Calculated properties

| formula | theory | density of states within about 0.2 eV of the Fermi energy [states/eV per atom] |
|---|---|---|
| δ-NbNi3 | AM05 | 0.651 |